Simulation summary

crystal & space group & system & theory & energy relative to the unstrained cell [meV/atom] & mean in-plane stress, positive in tension [GPa] \\
\hline
GeSiO4 & I41md & +3% biaxial strain in the (001) plane & rigid-ion Morse (force field) & 19.74 & 10.90 \\